Simulation summary

According to r2SCAN+D3(BJ), Ta4Te7S (Pm, no. 6) (remark: doubtful: it includes the strain energy of another functional's geometry) has an enthalpy of mixing ΔH_mix from the R3m end members TaS2 and TaTe2 of -4.270 meV per atom.